First-principles data

| formula | space group | system | theory | remark | surface energy [J/m2] |
|---|---|---|---|---|---|
| radium titanium oxide Ra2TiO4 | P2_1/c | (0 1 0) surface plane | r2SCAN | - | 0.6 |
| Pb5Te4I (3 1 0) | I4/m | - | r2SCAN | perhaps lowered by a distortion | 0.2 |
| Co7Ni8Ga | P4/mmm | (100) surface | r2SCAN | - | 2.3 |
| Hf4O5N2 (1 1 1) | I4cm | - | r2SCAN | - | 1.3 |
| Al2GeTe (1 0 1) | I-42d | - | r²SCAN+rVV10 | may be polar | 1.0 |
| BeSiO3 (0 0 1) | Ibam | - | r2SCAN | - | 1.4 |
| GeSi11C12 (1 0 0) | Pm | - | r2SCAN | - | 2.5 |
| MgHfS3 | R-3 | (0001) surface | r2SCAN | - | 0.1 |
| (C2H6)(CH4)(HCl)2(PClF2) | P1 | (-1 1 1) surface plane | r²SCAN+rVV10 | perhaps lowered by a distortion | 0.1 |
| thallium sulfide TlS | Fm-3m | (3 3 1) surface plane | r2SCAN | - | 0.2 |
| Na2Sr2(SO4)3 (2 1 1) | I2_13 | - | r2SCAN | - | 0.4 |
| ThHfZr4Ge2O16 | P2 | (11-2) surface | r2SCAN | - | 1.4 |
| HT-LiCoO2 (0001) | - | NM calculation | r²SCAN+U | - | 1.3 |
| TlAgGeTe3 (1 0 1) | P4/mcc | - | r2SCAN | perhaps lowered by a distortion | 0.2 |
| ruthenium phosphide RuP4 | P4_12_12 | (1 1 3) surface plane | r2SCAN | - | 1.3 |
| Sc15Ru20In4Ga intermetallic | P1 | (0 0 1) surface plane | r2SCAN | - | 2.1 |